Calculated properties

[DFT-PBEsol] V2PdCu in P4/mmm, neutral V vacancy, 32-atom cell, from the pure elements: formation enthalpy = 1.7 eV